Calculated properties

r2SCAN meta-GGA run on (2 1 0) TaNiP surface in Pnma, No. 62, outermost layer P, subsurface Ta finished: work function = 4.4 eV
r2SCAN meta-GGA run on (1 0 0) HoIr2Si2 surface in P4/nmm, No. 129, outermost layer HoIr2Si2, subsurface HoIr2Si2 finished: work function = 4.4 eV
r2SCAN meta-GGA run on (2 0 1) BaAu3Ge surface in P4/nmm, No. 129, outermost layer Ge, subsurface Au finished: work function = 3.4 eV
r2SCAN meta-GGA run on (1 1 0) LaCoC2 surface in Cc, No. 9, outermost layer half a layer of La, subsurface La and C finished: work function = 2.5 eV
r2SCAN meta-GGA run on (0001) BaNi2Ga surface in R-3m, No. 166, outermost layer half a layer of Ba, subsurface Ni finished: work function = 1.8 eV
r2SCAN meta-GGA run on La2YRhAl3Si2 in Amm2, (011) surface, ending in half a plane of Al over Si and La finished: work function = 3.7 eV
r2SCAN meta-GGA run on (1 1 1) cubic SiP2 surface, outermost layer 3 P, subsurface 3 P finished: work function = 5.7 eV
r2SCAN meta-GGA run on (1 1 0) SrMg surface in Pm-3m, No. 221, outermost layer SrMg, subsurface SrMg finished: work function = 2.8 eV
r2SCAN meta-GGA run on La3Pd5Si in Imma, (101) surface, ending in half a plane of Pd over La finished: work function = 2.7 eV
r2SCAN meta-GGA run on Rh2Sn in Pnma, (100) surface, ending in Rh over Rh finished: work function = 4.4 eV
r2SCAN meta-GGA run on (0001) NbP surface in P-6m2, No. 187, outermost layer half a layer of P, subsurface Nb finished: work function = 5.5 eV
r2SCAN meta-GGA run on (1 0 1) LaMg4Pd surface in Pmma, No. 51, outermost layer Mg, subsurface La finished: work function = 3.2 eV
r2SCAN meta-GGA run on (1 0 0) FeNi3 surface in C2/m, No. 12, outermost layer FeNi, subsurface 2 Ni finished: work function = 5.0 eV
r2SCAN meta-GGA run on (1 0 0) V-phase Sc2AlSi2 surface, outermost layer Si, subsurface Sc finished: work function = 4.0 eV
r2SCAN meta-GGA run on (1 1 0) half-Heusler NiZnSb surface, outermost layer NiZnSb, subsurface NiZnSb finished: work function = 4.7 eV
r2SCAN meta-GGA run on (0 0 1) Y5PdAl4 surface in P4/mmm, No. 123, outermost layer Y, subsurface Al, Y, Al, Y and Pd finished: work function = 3.5 eV
r2SCAN meta-GGA run on (0 1 1) NdNiC2 surface in Amm2, No. 38, outermost layer Ni, subsurface C finished: work function = 3.9 eV
r2SCAN meta-GGA run on (0 1 1) Y4Ni3Al surface in Pmm2, No. 25, outermost layer Y, subsurface Y and Ni finished: work function = 3.0 eV
r2SCAN meta-GGA run on YMg2Pd in Cmcm, (001) surface, ending in Mg over YPd finished: work function = 3.3 eV
r2SCAN meta-GGA run on (0 1 0) Sc4BS3 surface in Cmmm, No. 65, outermost layer Sc, subsurface 2 S finished: work function = 2.8 eV
r2SCAN meta-GGA run on (1 1 0) cubic perovskite BaNbO3 surface, outermost layer half a layer of O, subsurface BaNbO finished: work function = 3.0 eV
r2SCAN meta-GGA run on Y2PtSn in P21/m, (100) surface, ending in Y over Y and PtSn finished: work function = 3.1 eV
r2SCAN meta-GGA run on (0001) HfTe surface in P-6m2, No. 187, outermost layer half a layer of Te, subsurface Hf finished: work function = 4.8 eV
r2SCAN meta-GGA run on (1 1 0) Al2SiO surface in I-42d, No. 122, outermost layer Al, subsurface SiO finished: work function = 4.5 eV
r2SCAN meta-GGA run on (1 0 3) Sc4CSb2 surface in I4/mmm, No. 139, outermost layer Sb, subsurface Sc finished: work function = 4.0 eV
r2SCAN meta-GGA run on (1 1 0) Sc4Te3Se surface in Cmmm, No. 65, outermost layer half a layer of Te, subsurface Sc finished: work function = 4.5 eV
r2SCAN meta-GGA run on (0 0 1) LaAu2In2 surface in I4/mmm, No. 139, outermost layer half a layer of Au, subsurface 2 In finished: work function = 4.6 eV
r2SCAN meta-GGA run on (1 1 0) FeGe2 surface in I4/mcm, No. 140, outermost layer 2 Ge, subsurface Ge finished: work function = 4.8 eV
r2SCAN meta-GGA run on (0001) SmRhIn surface in P-62m, No. 189, outermost layer Rh2In3, subsurface Sm3Rh finished: work function = 4.1 eV
r2SCAN+U run on (21-34) TiNb3O6 surface in R-3, No. 148, outermost layer TiNb3O6, subsurface TiNb3O6 finished: work function = 3.2 eV
r2SCAN meta-GGA run on Zr5CoSb3 in P63/mcm, (0001) surface, ending in half a plane of Zr2Co over Zr3Sb3 finished: work function = 3.3 eV
r2SCAN meta-GGA run on HoNiGe2 in Cmcm, (010) surface, ending in Ge over Ho finished: work function = 4.9 eV